DFT results

| formula | symmetry | functional | calculated bandgap energy [eV] |
|---|---|---|---|
| AlLa₂ | Pnma | PBEsol | 0.00 |